Computed values

Fe4ZnGa [C2/m], (110) surface, 10.5 Å film by DFT-HSE06 -> total magnetic moment per atom 1.88 Bohr magnetons per atom